Q: What does r2SCAN+rVV10 give for SrCaP2 (P-62m) (at 300 K)?
A: The frequency at 50% cumulative lattice thermal conductivity is 62 cm⁻¹ and the frequency at 90% cumulative lattice thermal conductivity is 165 cm⁻¹.

Task: estimate the r²SCAN result for AlPbIO6 (P312, No. 149) (at T = 300 K).
Answer: frequency at 50% cumulative lattice thermal conductivity 89 cm⁻¹ and frequency at 90% cumulative lattice thermal conductivity 288 cm⁻¹